DFT results

clean Ru(0001) surface versus an a-HfO$_{2}$ surface with 6.7 OH groups per nm², initial uptake of (cyclopentadienyl)tris(dimethylamido)hafnium after the inhibitor trimethylamine (100 Pa; a layer with a one-molecule gap in each cell wherever it stays), precursor pressure of 10 Pa; transition-state theory on optB88-vdW//r2SCAN+rVV10 (no better than guessing on published processes) (remark: r2SCAN+rVV10 missed its lab check on sticking probabilities; first steps on ideal surfaces, not a film's selectivity; one patch of a glass that a learned potential made; this approach missed its lab check on selectivity; uptake on Ru(0001) may be too high); log10 of the uptake rate on Ru(0001) over that on HfO2 (150 °C): -3.2; log10 of the uptake rate on Ru(0001) over that on HfO2 (250 °C): -4.7; log10 of the uptake rate on Ru(0001) over that on HfO2 (350 °C): -5.6